First-principles data

F/NH-terminated β-Si3N4(0001) (6.0 F/nm², 6.0 NH/nm²), etch step (*N)2(*NH)SiF + HF(g) + NH3(g) → (*N)(*NH)SiF2 + *NH + NH3(g) (HF breaking the Si-N back bond (to *N), with NH3 as the proton's relay), lateral cell size: 1.50 nm² / transition-state theory on HSE06-D3(BJ)//r2SCAN+rVV10 with a CCSD(T) cluster correction (remark: r2SCAN+rVV10 missed its lab check on barriers) / log₁₀ of the surface reaction rate constant k (s⁻¹) from the adsorbed state at 25 °C -9.8 / log₁₀ of the surface reaction rate constant k (s⁻¹) from the adsorbed state at 250 °C -0.5 / log₁₀ of the surface reaction rate constant k (s⁻¹) from the adsorbed state at 600 °C 4.4
amorphous oxide with a metal composition of In:Ga:Zn = 1:4:1, H atom (neighbours Ga at 1.60 Å (which has 4 O); nearest O at 2.78 and 2.80 Å) at an O vacancy holding one H (charge +1; as H on metal; the missing O was bonded to 1 In and 2 Ga; nearest metals Ga at 2.1 Å, In at 2.5 Å, Ga at 2.6 Å, Ga at 3.2 Å and Ga at 3.4 Å) / LAK on r2SCAN geometries (remark: such values missed their lab check, which had only other elements; a learned potential made the glass) / C_Q(²H) 0.071 MHz / ηQ 0.02
amorphous oxide with a metal composition of In:Ga:Zn = 3:1:1, Zn atom (with a share of the trapped electrons; neighbours O at 1.98, 1.99 and 2.04 Å; nearest metal In at 2.57 Å; 1.54 Å from the defect) at an O vacancy (charge 0; the missing O was bonded to 2 In and 2 Zn; nearest metals Zn at 1.5 Å, In at 1.9 Å, In at 2.3 Å, Zn at 2.3 Å and Zn at 3.5 Å) / HSE06 on r2SCAN geometries (remark: such values missed their lab check; a learned potential made the glass; it may ionize in a larger cell) / ⁶⁷Zn quadrupolar coupling constant C_Q -11.2 MHz / ηQ 0.67
hydroxylated wurtzite ZnO(0001), with 5.6 bridging OH per nm², reaction O-H* + Zn(acac)2 → O-Zn(acac)* + Hacac (first ligand exchange), 1.08 nm² cell / RPBE//r2SCAN+rVV10 (remark: not checked against measurements; a bond of the adsorbed molecule has already changed; the polar slab has an unscreened field) / precursor-state adsorption energy before reaction (negative = bound) 0.55 eV